We ran DFT-HSE06 on a statistically disordered mixed crystal of CdSn$_x$Si$_{1-x}$P$_2$ (x = 0.9) in I-42d and found that its calculated energy band gap is 1.3 eV.
We ran DFT-HSE06 on a (210)-oriented GdBiO$_4$ surface in P2$_1$/c (2 O (out of 3 O) termination above O, O, O, O (out of 3 O) and O, from the bulk band edges) and found that its ionization potential (IP) is 7.4 eV.
We ran r2SCAN+rVV10 with HSE06 band edges on a selenium antisite on the cadmium site in CdZn$_3$Se$_4$ in P-4m2 and found that its N$_{unpaired}$ (q = +2) is 0.00, its N$_{unpaired}$ (q = +1) is 1, its N$_{unpaired}$ (q = 0) is 0.00, its N$_{unpaired}$ (q = -1) is 1 and its N$_{unpaired}$ (q = -2) is 0.00.
When a tungsten-site vacancy in rubidium lanthanum tungstate in C2/m (Wyckoff site 4i, x = 0.3, y = 0, z = 0.07) is calculated with r2SCAN with HSE06 band edges, the transition level (-1/-3) above E$_v$ is 3.01 eV, the transition level (-1/-3) below E$_c$ is 2.19 eV, the transition level (-3/-6) above E$_v$ is 4.06 eV and the transition level (-3/-6) below E$_c$ is 1.14 eV.
When a random alloy of LuV0.25Rh0.75O3 in Pnma is calculated with r2SCAN+U, the formation energy from the elements is -2.7 eV atom⁻¹.
When nitrogen on the oxygen site in BaSi$_4$O$_9$ in P-6c2 (Wyckoff position 6k (0.4, 0.26, 0.25)) is calculated with r2SCAN with HSE06 band edges, the N$_{unpaired}$ (q = +1) is 0.00, the N$_{unpaired}$ (q = 0) is 1 and the N$_{unpaired}$ (q = -1) is 0.00.
When the (001) surface of U2PtC2 in I4/mmm (ending in U over C) is calculated with DFT-r2SCAN, the work function φ is 2.0 eV.
When a random alloy of La0.75Gd1.25O3 in P-3m1 is calculated with DFT-HSE06, the calculated energy band gap is 5.4 eV.
We ran r2SCAN+rVV10 on the (010) surface of K3GdAs2S8 in C2/c (ending in half a plane of K over KS2, from the bulk band edges) and found that its electron affinity (EA) is 2.8 eV.
We ran DFT-HSE06 on nitrogen on the sulfur site in Ga$_2$TeS$_4$ in I4/m (remark: further charges may be stable) and found that its acceptor level (0/-1) above E$_v$ is 0.55 eV and its acceptor level (0/-1) below E$_c$ is 2.04 eV.
When a silicon–oxygen defect pair (Si$_{Al}$–O$_{i}$) in sapphire (alumina) is calculated with DFT-HSE06 (remark: shallow levels aren't counted), the upper limit of the stable charge-state range is 2 e and the min. stable charge state is -3 e.
When a statistically disordered mixed crystal of CdTe$_{1-x}$Se$_x$ (x = 0.629) in F-43m is calculated with r2SCAN+rVV10, the average cadmium–tellurium nearest-neighbour (NN) separation is 2.80 Å and the average cadmium–selenium nearest-neighbour (NN) separation is 2.65 Å.
When an oxygen-site vacancy in C$_4$H$_4$BrN$_2$NaO$_3$ in C2/c (8f (0.15, 0.12, 0.37)) is calculated with r2SCAN+rVV10 with HSE06 band edges (remark: further charges may be stable), the N$_{unpaired}$ (q = +1) is 1 and the N$_{unpaired}$ (q = 0) is 0.00.
When a statistically disordered mixed crystal of GdV$_x$Al$_{1-x}$O$_3$ (x = 0.625) in Pnma is calculated with r2SCAN+U, the average magnitude of the local Gd spin moment (atomic spheres) is 6.85 Bohr magnetons and the average magnitude of the local V spin moment (atomic spheres) is 1.49 Bohr magnetons.
When the (110) surface of Ag2Ga2Se3S in C2 (ending in Ag over Se, from the bulk band edges) is calculated with DFT-r2SCAN, the electron affinity (EA) is 4.4 eV.
We ran DFT-r2SCAN on a (11-20)-oriented Sc$_3$PdPt$_2$In$_3$ surface in P-62m (In termination above 2 Sc and, on the other side, 2 In termination above PdPt$_2$) and found that its mean E$_{surf}$ is 1.50 J/m^2 and its average of the principal surface stresses (mean of both faces, tension positive) is 1.5 N/m.
We ran r2SCAN with HSE06 band edges on silicon on the vanadium site in Mg$_2$VN$_3$ in Cmc2$_1$ (remark: further charges may be stable) and found that its acceptor level (0/-1) above E$_v$ is 0.87 eV and its acceptor level (0/-1) below E$_c$ is 2.19 eV.
We ran DFT-HSE06 on hydrogen at an interstitial site in MgZn$_2$N$_2$ in P-3m1 and found that its donor level (+1/0) above E$_v$ is 1.45 eV and its donor level (+1/0) below E$_c$ is 0.00 eV.
We ran r2SCAN with HSE06 band edges on a phosphorus antisite on the arsenic site in Zn$_2$Si$_2$AsP$_3$ in C2 (growth conditions giving the lowest defect formation energy) and found that its energy of formation for net charge 0 with the electron chemical potential at the VBM is -0.03 eV.
We ran DFT-r2SCAN on CsCl-type uranium arsenide and found that its magnetization M is 1.5 Bohr magnetons per atom.
When sulfur on the fluorine site in SnB$_2$O$_3$F$_2$ in P31m is calculated with r2SCAN+rVV10 with HSE06 band edges (remark: further charges may be stable), the N$_{unpaired}$ (q = 0) is 1 and the N$_{unpaired}$ (q = -1) is 0.00.
When the (001) surface of Ruddlesden-Popper Sr2TiO4 in I4/mmm (ending in O over Sr) is calculated with DFT-r2SCAN, the surface energy per unit area is 0.8 J/m^2.
We ran DFT-HSE06 on an oxygen-site vacancy in α-tin monoxide and found that its metastable double donor level (+2/+1) above E$_v$ is 0.35 eV, its metastable double donor level (+2/+1) below E$_c$ is 0.26 eV, its metastable donor level (+1/0) above E$_v$ is 0.20 eV and its metastable donor level (+1/0) below E$_c$ is 0.41 eV.
When interstitial O in SrAl2O4 in P21 (in the growth that favours it most) is calculated with r2SCAN with HSE06 band edges, the energy of formation for net charge +2 with the electron chemical potential at the VBM is 1.96 eV, the energy of formation for net charge +1 with the electron chemical potential at the VBM is 1.74 eV, the energy of formation for net charge 0 with the electron chemical potential at the VBM is 2.44 eV, the energy of formation for net charge -1 with the electron chemical potential at the VBM is 5.18 eV and the energy of formation for net charge -2 with the electron chemical potential at the VBM is 8.21 eV.